Simulation summary

We ran r²SCAN ΔSCF on HSE06 geometries on a Si atom (bonded to 3 O at 1.61 to 1.65 Å and 1 Si at 2.49 Å; 1.2 Å from the defect's centre; 5.6 Å into the amorphous SiO2 from the other interface) at an O vacancy (charge 0; 5.2 Å into the amorphous SiO2 from the interface) in a stack of model structure 2 for the SiO2-on-Si(001) system (remark: atoms' shifts narrowly missed their lab check; one small model of the interface; the frozen core made Si's shifts 12% too large in test molecules) and found that its Si 2p core-level shift relative to the same atom in the defect-free structure is -0.66 eV.